Simulation summary

crystal  symmetry  functional  result
Mg-Ga-Sn compound Mg6GaSn5  P2/m, monoclinic  DFT-r2SCAN  ⟨q_Bader⟩(Mg) 1.48 e; ⟨q_Bader⟩(Ga) -1.25 e; ⟨q_Bader⟩(Sn) -1.52 e
Ba-Pd-In compound Ba3PdIn3  C2/m, monoclinic  DFT-r2SCAN  ⟨q_Bader⟩(Ba) 1.14 e; ⟨q_Bader⟩(Pd) -1.09 e; ⟨q_Bader⟩(In) -0.78 e
Tl3Sc2CrTe6  C2/m  r2SCAN+rVV10  ⟨q_Bader⟩(Tl) 0.48 e; ⟨q_Bader⟩(Sc) 1.69 e; ⟨q_Bader⟩(Cr) 1.06 e; ⟨q_Bader⟩(Te) -0.98 e
YbNiC2  Amm2  DFT-r2SCAN  ⟨q_Bader⟩(Yb) 1.61 e; ⟨q_Bader⟩(Ni) 0.16 e; ⟨q_Bader⟩(C) -0.89 e
CsLaSiS4  P2_1/m, monoclinic  r2SCAN+rVV10  ⟨q_Bader⟩(Cs) 0.84 e; ⟨q_Bader⟩(La) 1.96 e; ⟨q_Bader⟩(Si) 2.70 e; ⟨q_Bader⟩(S) -1.37 e
cesium sodium silver fluoride CsNaAgF6  C2, monoclinic  DFT-r2SCAN  ⟨q_Bader⟩(Cs) 0.96 e; ⟨q_Bader⟩(Na) 0.91 e; ⟨q_Bader⟩(Ag) 1.78 e; ⟨q_Bader⟩(F) -0.61 e
barium palladium tin oxide Ba3PdSn2O9  P-3m1, trigonal  DFT-r2SCAN  ⟨q_Bader⟩(Ba) 1.59 e; ⟨q_Bader⟩(Pd) 1.52 e; ⟨q_Bader⟩(Sn) 2.59 e; ⟨q_Bader⟩(O) -1.27 e
W-Ni-Rh compound WNi2Rh  Pmmn, orthorhombic  DFT-r2SCAN  ⟨q_Bader⟩(W) 0.95 e; ⟨q_Bader⟩(Ni) -0.18 e; ⟨q_Bader⟩(Rh) -0.60 e
LaAu5In  I-4m2  DFT-r2SCAN  ⟨q_Bader⟩(La) 1.73 e; ⟨q_Bader⟩(Au) -0.51 e; ⟨q_Bader⟩(In) 0.83 e
Ni3Cr2V(PO4)6  R3  r2SCAN+U  ⟨q_Bader⟩(Ni) 1.51 e; ⟨q_Bader⟩(Cr) 2.01 e; ⟨q_Bader⟩(V) 2.42 e; ⟨q_Bader⟩(P) 3.89 e; ⟨q_Bader⟩(O) -1.43 e
Ba-Pt-Ag-Au compound Ba6PtAgAu2  R3, rhombohedral  DFT-r2SCAN  ⟨q_Bader⟩(Ba) 1.04 e; ⟨q_Bader⟩(Pt) -1.87 e; ⟨q_Bader⟩(Ag) -1.32 e; ⟨q_Bader⟩(Au) -1.54 e
Y-Rh-Bi compound Y3Rh8Bi  R3m, rhombohedral  DFT-r2SCAN  ⟨q_Bader⟩(Y) 1.69 e; ⟨q_Bader⟩(Rh) -0.67 e; ⟨q_Bader⟩(Bi) 0.30 e
BaPt3GeP  Cmcm, orthorhombic  DFT-r2SCAN  ⟨q_Bader⟩(Ba) 1.42 e; ⟨q_Bader⟩(Pt) -0.68 e; ⟨q_Bader⟩(Ge) 0.40 e; ⟨q_Bader⟩(P) 0.22 e
LaGeSi  Imma, orthorhombic  DFT-r2SCAN  ⟨q_Bader⟩(La) 1.45 e; ⟨q_Bader⟩(Ge) -0.80 e; ⟨q_Bader⟩(Si) -0.66 e
thallium barium iodide TlBa3I2  Immm, orthorhombic  r2SCAN+rVV10  ⟨q_Bader⟩(Tl) -1.89 e; ⟨q_Bader⟩(Ba) 1.24 e; ⟨q_Bader⟩(I) -0.92 e
Ni-Cu-Ga compound Ni2CuGa2  P4/mbm, tetragonal  DFT-r2SCAN  ⟨q_Bader⟩(Ni) -0.40 e; ⟨q_Bader⟩(Cu) 0.09 e; ⟨q_Bader⟩(Ga) 0.35 e
Mn2Ti3Nb(PO4)6  R3, rhombohedral  r2SCAN+U  ⟨q_Bader⟩(Mn) 1.62 e; ⟨q_Bader⟩(Ti) 2.19 e; ⟨q_Bader⟩(Nb) 2.95 e; ⟨q_Bader⟩(P) 3.90 e; ⟨q_Bader⟩(O) -1.51 e
Fe2Sc2O7  Fd-3m  r2SCAN+U  ⟨q_Bader⟩(Fe) 2.00 e; ⟨q_Bader⟩(Sc) 2.15 e; ⟨q_Bader⟩(O) -1.19 e
SrPd3Te  I4mm  DFT-r2SCAN  ⟨q_Bader⟩(Sr) 1.45 e; ⟨q_Bader⟩(Pd) -0.43 e; ⟨q_Bader⟩(Te) -0.16 e
Ba3La3Ti4NbO18  R3m  DFT-r2SCAN  ⟨q_Bader⟩(Ba) 1.57 e; ⟨q_Bader⟩(La) 2.20 e; ⟨q_Bader⟩(Ti) 2.31 e; ⟨q_Bader⟩(Nb) 2.78 e; ⟨q_Bader⟩(O) -1.30 e
Cs3TlSe3  C2/m  r2SCAN+rVV10  ⟨q_Bader⟩(Cs) 0.78 e; ⟨q_Bader⟩(Tl) 0.67 e; ⟨q_Bader⟩(Se) -1.01 e
CrRu4Ga3  I4/mmm  DFT-r2SCAN  ⟨q_Bader⟩(Cr) 0.95 e; ⟨q_Bader⟩(Ru) -0.60 e; ⟨q_Bader⟩(Ga) 0.49 e
strontium manganese tantalum oxide Sr2MnTaO6  I4/mmm, tetragonal  r2SCAN+U  ⟨q_Bader⟩(Sr) 1.64 e; ⟨q_Bader⟩(Mn) 1.88 e; ⟨q_Bader⟩(Ta) 2.97 e; ⟨q_Bader⟩(O) -1.36 e
Ca-Ag-Zn compound CaAg2Zn2  I4/mmm, tetragonal  DFT-r2SCAN  ⟨q_Bader⟩(Ca) 1.43 e; ⟨q_Bader⟩(Ag) -0.65 e; ⟨q_Bader⟩(Zn) -0.06 e
Zn3In2O6  P21/m  DFT-r2SCAN  ⟨q_Bader⟩(Zn) 1.31 e; ⟨q_Bader⟩(In) 1.91 e; ⟨q_Bader⟩(O) -1.29 e
lanthanum indium oxide La2InO2  I4/mmm, tetragonal  DFT-r2SCAN  ⟨q_Bader⟩(La) 1.92 e; ⟨q_Bader⟩(In) -1.10 e; ⟨q_Bader⟩(O) -1.37 e
lanthanum palladium platinum germanide La2Pd3PtGe4  P-4m2, tetragonal  DFT-r2SCAN  ⟨q_Bader⟩(La) 1.62 e; ⟨q_Bader⟩(Pd) -0.75 e; ⟨q_Bader⟩(Pt) -1.01 e; ⟨q_Bader⟩(Ge) 0.00 e
Bi2Cu2Al2S3Cl8  P6_3/m, hexagonal  r2SCAN+rVV10  ⟨q_Bader⟩(Bi) 1.43 e; ⟨q_Bader⟩(Cu) 0.56 e; ⟨q_Bader⟩(Al) 2.46 e; ⟨q_Bader⟩(S) -0.82 e; ⟨q_Bader⟩(Cl) -0.80 e
rubidium potassium lead oxide RbKPbO3  C2/c, monoclinic  DFT-r2SCAN  ⟨q_Bader⟩(Rb) 0.85 e; ⟨q_Bader⟩(K) 0.83 e; ⟨q_Bader⟩(Pb) 1.92 e; ⟨q_Bader⟩(O) -1.20 e
cesium gold tin selenide CsAuSnSe3  C2/m, monoclinic  r2SCAN+rVV10  ⟨q_Bader⟩(Cs) 0.83 e; ⟨q_Bader⟩(Au) -0.11 e; ⟨q_Bader⟩(Sn) 1.26 e; ⟨q_Bader⟩(Se) -0.66 e
thallium palladium oxide TlPd3O4  Fm-3m, cubic  DFT-r2SCAN  ⟨q_Bader⟩(Tl) 1.04 e; ⟨q_Bader⟩(Pd) 0.90 e; ⟨q_Bader⟩(O) -0.93 e
calcium rhodium palladium arsenide Ca3Rh2Pd2As4  P-3m1, trigonal  DFT-r2SCAN  ⟨q_Bader⟩(Ca) 1.45 e; ⟨q_Bader⟩(Rh) -0.27 e; ⟨q_Bader⟩(Pd) -0.69 e; ⟨q_Bader⟩(As) -0.60 e